Calculated properties

We ran r2SCAN meta-GGA on PtCu2Ni4 (space group P-1) and found that its calculated density is 11.44 g cm⁻³, its average nearest-neighbor distance ⟨d_NN⟩ is 2.491 Å, its a-axis length is 4.380 Å, its b-axis lattice constant is 4.386 Å, its c is 4.417 Å and its average bond length from Ni to its 12 closest atoms is 2.532 Å.
We ran r2SCAN meta-GGA on Co2 Lu3 Mg3 Y1 (space group Pm) and found that its calculated density is 6.537 g cm⁻³, its average nearest-neighbor distance ⟨d_NN⟩ is 2.708 Å, its a-axis length is 7.440 Å, its b-axis lattice constant is 3.596 Å, its c is 8.124 Å and its angle β between the conventional lattice vectors a and c is 109.9 °.
We ran r2SCAN meta-GGA on Ba2Mg4AgAuSi2 (space group Amm2) and found that its calculated density is 4.916 g cm⁻³, its average nearest-neighbor distance ⟨d_NN⟩ is 2.847 Å, its a-axis length is 6.483 Å, its b-axis lattice constant is 6.489 Å, its c is 11.77 Å and its average bond length from Au to its 5 closest atoms is 2.773 Å.
We ran r2SCAN meta-GGA on AuBS2 (space group P21) and found that its calculated density is 6.223 g cm⁻³, its average nearest-neighbor distance ⟨d_NN⟩ is 1.958 Å, its a-axis length is 4.355 Å, its b-axis lattice constant is 4.795 Å, its c is 6.954 Å and its angle β between the conventional lattice vectors a and c is 92.46 °.
When Er2RuAu3Sn2 (space group P-4m2) is calculated with DFT (PBEsol), the calculated density is 13.24 g cm⁻³, the average nearest-neighbor distance ⟨d_NN⟩ is 2.903 Å, the average bond length from Au to its 8 closest atoms is 2.993 Å and the average bond length from Ru to its 8 closest atoms is 2.913 Å.
When Hf1 K4 S8 Ti3 (space group R-3m) is calculated with r2SCAN meta-GGA, the calculated density is 3.636 g cm⁻³, the average nearest-neighbor distance ⟨d_NN⟩ is 2.661 Å, the a-axis length is 7.273 Å, the c is 21.98 Å, the average bond length from Hf to its 6 closest atoms is 2.556 Å and the average bond length from Ti to its 6 closest atoms is 2.519 Å.
When GdSc3Cu16Ga4 (space group P-43m) is calculated with DFT (PBEsol), the calculated density is 8.014 g cm⁻³, the average nearest-neighbor distance ⟨d_NN⟩ is 2.552 Å, the a-axis length is 6.903 Å, the average bond length from Gd to its 16 closest atoms is 2.947 Å and the average bond length from Sc to its 16 closest atoms is 2.877 Å.
We ran r2SCAN meta-GGA on Bi3 K1 Mg2 Zn2 (space group R-3m) and found that its calculated density is 5.820 g cm⁻³, its average nearest-neighbor distance ⟨d_NN⟩ is 2.905 Å, its a-axis length is 4.626 Å, its c is 39.05 Å, its average bond length from Mg to its 4 closest atoms is 2.917 Å and its average bond length from Zn to its 4 closest atoms is 2.914 Å.